Simulation summary

At the r²SCAN+rVV10 level, LiGaGe2Si5As2 (P31m) (temperature: 300) shows a r2SCAN BTE lattice thermal conductivity along c at room temperature of 2.13 W/m-K.
According to DFT (r2SCAN), ZnB4S7 (C2) has a G-modulus of 63 GPa and an elastic modulus (E) of 153 GPa.
At the DFT (r2SCAN) level, Hf4 Se5 Te3 (P3m1, #156) shows a theoretical lowest direct bandgap of 0.37 eV.
According to r²SCAN+rVV10, Ga2 In1 Se4 (Cc, #9) has an E_f of -0.66 eV per atom.
According to HSE06, on the structure from r²SCAN+rVV10, of the electrons alone, at long wavelengths, La1 O4 (Pmn2_1, #31) has a Δn of 0.330 and a refractive index of 1.874.
At the DFT (PBEsol) level, Cs2 Na2 Se1 (R-3m, #166) shows an E_f of -0.58 eV per atom.
At the hybrid DFT (HSE06) level, Ag1 In2 La3 Te8 (I-42d, #122) shows a theoretical band gap E_g of 1.94 eV.
At the r²SCAN+rVV10 level, LiGe2SbTe4 (R3m) shows a total magnetic moment per atom of 0.00 Bohr magnetons per atom.
According to DFT (r2SCAN), Al3 B8 Ti1 (P6/mmm, #191) has an atomic volume of 8.5 Å³/atom.
According to hybrid DFT (HSE06), Hf1 O8 W2 (P-3m1, #164) has a theoretical lowest direct bandgap of 5.40 eV, a theoretical density of 5.81 g/cm3 and a decomposition energy ΔE_d (compound minus competing phases) of 11 meV atom⁻¹.
At the r²SCAN+U level, La1 Ni1 O2 (P4/mmm, #123) shows an E_f of -2.44 eV per atom.
According to hybrid DFT (HSE06), Ba3InAsP2 (Cmce) has a theoretical band gap E_g of 1.25 eV.
At the DFT (r2SCAN) level, Be1 Cu1 Se2 (P-4m2, #115) shows a K_0 of 76 GPa.
According to r²SCAN+U, Sr6PbFe4O10Br4Cl2 (P-4m2) has an atomic volume of 19.7 Å³/atom.
According to r²SCANh, Ga1 Lu1 O3 (P2_1/c, #14) has an atomic volume of 13.3 Å³/atom.
According to DFT (r2SCAN), LaAlN2 (I-42d) has a total (electronic + ionic) dielectric constant of 26.1.